{"compound": "the reaction CHOH* → HCO* + H* on Mo(111)", "method": "harmonic transition-state theory on r2SCAN+rVV10//rev-vdW-DF2", "remark": "the same calculation in rev-vdW-DF2 missed its lab check on barriers", "log10(k_f/s⁻¹) at 200 °C": 10.4, "log10(k_f/s⁻¹) at 300 °C": 10.9, "log10(k_f/s⁻¹) at 400 °C": 11.3, "log₁₀(k_−1/s⁻¹), reverse step, per site with θ = 1 for each reacting adsorbate, T = 300 °C": 0.8}
{"compound": "Sn in place of one Si atom 4.4 Å below the Si-terminated tetragonal MoSi2(112) surface", "method": "RPBE on rescaled rev-vdW-DF2 geometries", "remark": "the same calculation in rev-vdW-DF2 missed its lab check on pure metals", "substitution energy E_sub (Sn from solid α-Sn, Si to solid Si) [eV]": 1.96}
{"compound": "Ag(H2O)4+ + CN- = Ag(CN)(H2O) + 3 H2O (in aqueous solution)", "system": "ligand, in any protonation state: cyanide", "method": "r2SCAN-D4/SMD//B3LYP-D4 with 12 explicit outer waters", "remark": "the same calculation in ωB97M-V/SMD missed its lab check; the method's mean absolute error on like measurements is 1.9 log units", "log K for binding at 25 °C": 14.1}
{"compound": "low-density amorphous SiO2", "system": "one He atom, most stable site in a single supercell, center 3.04 Å from the nearest unperturbed host atom, shortest guest–host distance d(He–O) = 3.04 Å, static", "method": "r2SCAN+rVV10", "remark": "the glass is a bond-switching model", "He Bader charge [e]": -0.01, "maximum host-atom displacement [angstrom]": 0.01, "distortion energy of the glass matrix [eV]": 0.00}